DFT results

harmonic transition-state theory on RPBE//rev-vdW-DF2 predicts that the elementary step *RhCl(PF₃)₂ + *Al(CH₃)₂ → *Al(CH₃)₂Cl + *Rh(PF₃)₂ on the Rh(211) surface (remark: the barrier may be far too high, as the path may not begin at the reactant's lowest pose; only an estimate, as no saddle converged) has a log10 of the backward rate constant in s⁻¹ (300 °C, per site at unit coverages) of 0.5.
harmonic transition-state theory on rev-vdW-DF2 predicts that Pt(CH₃)₂* → Pt(CH₃)* + CH₃* on Si-terminated PtSi(011) (b < a < c) (remark: this method missed its lab check on barriers; the barrier may be too low, as DFT didn't follow the whole path; an earlier saddle may be higher) has a log10 of the backward rate constant in s⁻¹ (300 °C, per site at unit coverages) of 5.2.
harmonic transition-state theory on r2SCAN+rVV10//rev-vdW-DF2 gives the reaction TiHCl₃(a) → TiCl₃(a) + H(a) on Al-terminated γ-TiAl(110) (remark: the same calculation in rev-vdW-DF2 missed its lab check on barriers; the energy of spin polarization is rev-vdW-DF2's; the slab's lower magnetic state isn't used) a log10 of the backward rate constant in s⁻¹ (300 °C, per site at unit coverages) of 8.2.
harmonic transition-state theory on optB88-vdW//rev-vdW-DF2 gives the reaction SiH2I* → SiH2* + I* on Ni-terminated δ-Ni2Si(100) (axes b < a < c) (remark: the same calculation in rev-vdW-DF2 missed its lab check on barriers) a log10 of the backward rate constant in s⁻¹ (300 °C, per site at unit coverages) of 7.8.
harmonic transition-state theory on rev-vdW-DF2 predicts that *SiH₂CH₃ → *SiHCH₃ + *H on TaSi₂(101̄2) (Si-terminated) (remark: this method missed its lab check on barriers; the surface itself rearranges; further bonds break past the saddle) has a log10 of the backward rate constant in s⁻¹ (300 °C, per site at unit coverages) of 9.7.
harmonic transition-state theory on r2SCAN+rVV10//rev-vdW-DF2 gives AlF₂I* → AlFI* + F* on Al/Co-terminated CoAl(110) (remark: the same calculation in rev-vdW-DF2 missed its lab check on barriers; a bond is so stretched that an adsorbate may be little more than its pieces; the slab's lower magnetic state isn't used) a log10 of the backward rate constant in s⁻¹ (300 °C, per site at unit coverages) of 2.3.
harmonic transition-state theory on r2SCAN+rVV10//rev-vdW-DF2 gives NbF_ads → Nb_ads + F_ads on NbSi₂(101̄2), Si-terminated (remark: the same calculation in rev-vdW-DF2 missed its lab check on barriers; the surface itself rearranges; the saddle has no imaginary mode on a rigid slab; an earlier saddle may be higher) a log10 of the backward rate constant in s⁻¹ (300 °C, per site at unit coverages) of 10.8.
harmonic transition-state theory on RPBE//rev-vdW-DF2 gives Mo(NH₃)Cl₅* dissociation to MoCl₅* + NH₃* on β-Mo₂N(001) (Mo/N termination) (remark: the program warned about an electronic state; only an estimate, as no saddle converged) a log10 of the backward rate constant in s⁻¹ (300 °C, per site at unit coverages) of -7.5.
harmonic transition-state theory on optB88-vdW//rev-vdW-DF2 predicts that BH₂I(ads) → BH₂(ads) + I(ads) on the Mo(321) surface (remark: the same calculation in rev-vdW-DF2 missed its lab check on barriers; no saddle was found on the path) has a log10 of the backward rate constant in s⁻¹ (300 °C, per site at unit coverages) of 1.2 and a log10 of the reaction probability per collision from the gas (300 °C) of 0.0.
harmonic transition-state theory on r2SCAN+rVV10//rev-vdW-DF2 predicts that scission of surface-bound CCCHCO into surface-bound CHCC and CO on Co(0001) (remark: the same calculation in rev-vdW-DF2 missed its lab check on barriers) has a log10 of the backward rate constant in s⁻¹ (300 °C, per site at unit coverages) of 5.6.
harmonic transition-state theory on r2SCAN+rVV10//rev-vdW-DF2 predicts that the reaction W(CH3NCH2)(N(CH3)2)* → W(N(CH3)2)* + CH3NCH2* on Si-terminated tetragonal WSi2(112) (remark: the same calculation in rev-vdW-DF2 missed its lab check on barriers; the surface itself rearranges; a much lower path may exist; an earlier saddle may be higher) has a log10 of the backward rate constant in s⁻¹ (300 °C, per site at unit coverages) of 6.3.
harmonic transition-state theory on optB88-vdW//rev-vdW-DF2 predicts that the carbon-depositing step COH* → OH* + C* on silicon-terminated CoSi₂(111) (remark: the same calculation in rev-vdW-DF2 missed its lab check on barriers; the surface itself rearranges; a lower minimum than the products' lies just after the saddle) has a log10 of the backward rate constant in s⁻¹ (300 °C, per site at unit coverages) of 2.7.
harmonic transition-state theory on r2SCAN+rVV10//rev-vdW-DF2 gives Al(CH₃)₂Cl(ads) → Al(CH₃)₂(ads) + Cl(ads) on the Ni(111) surface (remark: the same calculation in rev-vdW-DF2 missed its lab check on barriers; the path may not begin at the reactant's pose; it probably has a faster way to split) a log10 of the backward rate constant in s⁻¹ (300 °C, per site at unit coverages) of 11.1 and a log10 of the reaction probability per collision from the gas (300 °C) of 0.0.
harmonic transition-state theory on rev-vdW-DF2 gives the reaction BHF2* → BF2* + H* on Ru(0001) (remark: this method missed its lab check on barriers) a log10 of the backward rate constant in s⁻¹ (300 °C, per site at unit coverages) of 11.8 and a log10 of the reaction probability per collision from the gas (300 °C) of 0.0.
harmonic transition-state theory on RPBE//rev-vdW-DF2 predicts that CH₃CH₂CH₃(ads) → CH₃CH₂CH₂(ads) + H(ads) on the W(110) surface has a log10 of the backward rate constant in s⁻¹ (300 °C, per site at unit coverages) of 2.4 and a log10 of the reaction probability per collision from the gas (300 °C) of -12.2.
harmonic transition-state theory on optB88-vdW//rev-vdW-DF2 gives SiI₃OH* → SiI₂OH* + I* on the Si-terminated (101̄1) surface of hexagonal MoSi₂ (remark: the same calculation in rev-vdW-DF2 missed its lab check on barriers; the surface itself rearranges) a log10 of the backward rate constant in s⁻¹ (300 °C, per site at unit coverages) of -5.3.
harmonic transition-state theory on RPBE//rev-vdW-DF2 predicts that the reaction AlHCl* → AlH* + Cl* on Al/Ir-terminated IrAl(110) has a log10 of the backward rate constant in s⁻¹ (300 °C, per site at unit coverages) of 11.7.
harmonic transition-state theory on r2SCAN+rVV10//rev-vdW-DF2 predicts that the reaction Al(CH3CH(CH2)CH3)2(Cp)* → Al(CH3CH(CH2)CH3)(Cp)* + CH3CH(CH2)CH3* on Al-terminated θ-CuAl2(001) (remark: the same calculation in rev-vdW-DF2 missed its lab check on barriers; a bond is so stretched that an adsorbate may be little more than its pieces) has a log10 of the backward rate constant in s⁻¹ (300 °C, per site at unit coverages) of 6.9.
harmonic transition-state theory on RPBE//rev-vdW-DF2 predicts that *CNH₂ → *CNH + *H on Al₃Ta(110) (Al-terminated) (remark: a lower minimum than the products' lies just after the saddle) has a log10 of the backward rate constant in s⁻¹ (300 °C, per site at unit coverages) of 5.5.
harmonic transition-state theory on r2SCAN+rVV10//rev-vdW-DF2 gives the reaction Ni(CH2CHCH2)(Cp)* → Ni(cyclo[CCHCHCHCH])(CH2CHCH2)* + H* on Al/Ni-terminated NiAl(110) precovered with 12.8 Al per nm² (A = 0.94 nm²) (remark: the same calculation in rev-vdW-DF2 missed its lab check on clean surfaces' barriers; the surface itself rearranges; an adsorbed state may be short-lived) a log10 of the backward rate constant in s⁻¹ (300 °C, per site at unit coverages) of -6.4.
harmonic transition-state theory on optB88-vdW//rev-vdW-DF2 gives the reaction Al(CH3)3Cl* → Al(CH3)3* + Cl* on Al/Sc-terminated Al3Sc(111) (remark: the same calculation in rev-vdW-DF2 missed its lab check on barriers; the path may rise further; only an estimate, as no saddle converged) a log10 of the backward rate constant in s⁻¹ (300 °C, per site at unit coverages) of 8.4.
harmonic transition-state theory on RPBE//rev-vdW-DF2 predicts that the elementary step SiF₃CH₃* + * → SiF₂CH₃* + F* on C54-TiSi₂(111) with Si termination has a log10 of the backward rate constant in s⁻¹ (300 °C, per site at unit coverages) of 4.6 and a log10 of the reaction probability per collision from the gas (300 °C) of -15.9.
harmonic transition-state theory on rev-vdW-DF2 predicts that the decomposition of adsorbed Ir(cyclo[C(CH₂)CHCHCHCH])(1,3-cyclohexadiene) to adsorbed Ir(1,3-cyclohexadiene) and adsorbed cyclo[C(CH₂)CHCHCHCH] on the (211) surface of iridium (chd: 1,3-cyclohexadiene) (remark: this method missed its lab check on barriers; an earlier saddle may be higher) has a log10 of the backward rate constant in s⁻¹ (300 °C, per site at unit coverages) of 5.2.
harmonic transition-state theory on rev-vdW-DF2 gives the conversion of adsorbed Al(C₂H₅)₃ and adsorbed TiCl₄ into adsorbed Al(C₂H₅)₃Cl and adsorbed TiCl₃ on Al-terminated Al₃Ti(110) (remark: this method missed its lab check on barriers; only an estimate, as no saddle converged; a reactant or product has no intact minimum) a log10 of the backward rate constant in s⁻¹ (300 °C, per site at unit coverages) of 6.0.